First-principles data

compound  space group  system  theory  result
Sr<sub>4</sub>Sb<sub>2</sub>O  I4/mmm  on the lattice of Sr4As2O  MACE-MPA-0 (machine-learned potential)  lowest optical phonon at the zone centre (negative if imaginary) 69.95 cm⁻¹
SrCaVO<sub>4</sub>  I4mm  -  CHGNet 0.3.0 (machine-learned potential)  lowest optical phonon at the zone centre (negative if imaginary) 65.71 cm⁻¹
TaW  Cmmm  -4.5% uniaxial strain along [010], other dimensions held  EAM (force field)  lowest optical phonon at the zone centre (negative if imaginary) 101.9 cm⁻¹
La<sub>4</sub>O<sub>3</sub>Se<sub>3</sub>  P2/m  -  MACE-MPA-0 (machine-learned potential)  lowest optical phonon at the zone centre (negative if imaginary) -130.3 cm⁻¹
ordered Si<sub>0.5</sub>Ge<sub>0.5</sub>  Pmma  +1% biaxial strain in the (010) plane  MACE-MPA-0 (machine-learned potential)  lowest optical phonon at the zone centre (negative if imaginary) 107.8 cm⁻¹
NaAgTaNbO6  R3  -  MACE-MPA-0 (machine-learned potential)  lowest optical phonon at the zone centre (negative if imaginary) 75.62 cm⁻¹
HfSi<sub>5</sub>N<sub>8</sub>  R-3m  on the lattice of GeSi5N8  DFT-r2SCAN  lowest optical phonon at the zone centre (negative if imaginary) 110.6 cm⁻¹; mean electronic relative permittivity 5.574; long-wavelength refractive index (mean over directions) 2.361
SiO2  P6322  at 2 GPa  non-SCC DFTB (tight binding)  lowest optical phonon at the zone centre (negative if imaginary) -30.51 cm⁻¹